Simulation summary

* Cu [Fm$\bar{3}$m, no. 225], (111) cleavage through a layer of substitutional La on Cu sites, 4.52 La atoms/nm² (1 per 4 primitive surface cells), charge-neutral supercell, cleaved between atomic layers 2.06 Å apart: PBEsol on rescaled r2SCAN geometries (remark: not checked against measurements; the guests by themselves already part the crystal) relaxed work of separation (both faces together) 1.522 J/m²
* Al [Fm$\bar{3}$m, no. 225], (111) cleavage through a layer of substitutional Nb on Al sites, 3.63 Nb atoms/nm² (1 per 4 primitive surface cells), charge-neutral supercell, cleaved between atomic layers 2.30 Å apart: r2SCAN+rVV10 on r2SCAN geometries (remark: not checked against measurements) relaxed work of separation (both faces together) 2.40 J/m²
* Si [Fd$\bar{3}$m, no. 227], cleavage along the (110) plane, for a stepped cleave in a cell measuring 7.69 by 10.88 Å: r²SCAN (remark: not checked against measurements) relaxed work of separation (both faces together, for the lowest structure found in r2SCAN) 3.40 J/m²
* Co [P6$_3$/mmc, no. 194], brittle cleavage on a (0001) plane containing an interstitial hydrogen layer, 19.12 H atoms/nm² (1 per primitive in-plane cell), charge-neutral supercell, cleaved between atomic layers 1.98 Å apart: r2SCAN+rVV10 on rescaled PBEsol geometries (remark: not checked against measurements) relaxed work of separation (both faces together) 3.41 J/m²